Compound, System, Method, Remark, Force on H2O at 155.8 fs (positive back toward the surface) [eV/Å]
"reconstructed amorphous Al2O3 with OH, plus 5.4 HF per nm²", "recoil ejection of H2O from the surface, H2O launched outward along the normal with 1.136 eV, all its atoms at one velocity, no covalent anchoring, O sitting 0.96 Å lower than the highest atom, cell area 1.11 nm², 0 K, one run", r2SCAN molecular dynamics, "may be off, as the trajectory didn't conserve energy well; a learned potential made the glass", 0.05